## ordered RuGe0.75Si0.25 in #146
AM05 results
remark: doubtful: it includes the strain energy of another functional's geometry
enthalpy of formation: -0.4 eV/atom

## Sr2HfZrO6 in Fm-3m
SCAN results
enthalpy of formation: -3.7 eV/atom

## Co3Au3Sn2 in R-3m
DFT (LDA) results
remark: doubtful: it includes the strain energy of another functional's geometry
enthalpy of formation: 0.1 eV/atom

## AuAlSTe in #160
PET-OMAD-S (machine-learned potential) results
enthalpy of formation: -0.3 eV/atom

## TiPtSi2 in Pmn21
DFT-PBEsol results
enthalpy of formation: -0.7 eV/atom

## awaruite (Ni3Fe)
MS2 results
remark: doubtful: it includes the strain energy of another functional's geometry
enthalpy of formation: -0.1 eV/atom

## cubic CaTiO3 in Pm-3m
DFT-PBEsol results
enthalpy of formation: -3.2 eV/atom
observed: CaTiO3 (orthorhombic perovskite, Pnma): formation enthalpy = -1660.6 kJ/mol, or -3.4423 eV/atom (298 K)

## ordered Ca0.25Ba0.75O2 in #148
DFT-PBE results
enthalpy of formation: -1.8 eV/atom